DFT results

| Formula | Symmetry | Method | Energy above hull [meV/atom] | Cohesive energy [eV/atom] | Density [g/cm³] | Formation energy with spin-orbit coupling [eV/atom] |
|---|---|---|---|---|---|---|
| BiGaO3 | P4mm, no. 99 | DFT (r2SCAN) | 35 | 4.40 | 8.46 | -1.570 |